Computed values

Q: What does HSE06+D3(BJ) give for C₄H₁₂F₄O₂Se₂Sn₂ [P1̄] (at 1 GPa)?
A: The theoretical band gap is 4.70 eV.

Task: estimate the HSE06+D3(BJ) result for C₁₂H₁₆Cl₂AuN₄O₂ [P1̄] (remark: doubtful: a missing or small moment may come from starting with too little spin, or none).
Answer: theoretical band gap 0.00 eV